1. Ti₂MoPt (Fm3̄m): hybrid DFT (HSE06) density of states within about 0.2 eV of the Fermi level 0.195 states/eV per atom, mean Fermi velocity 4.361 10⁵ m/s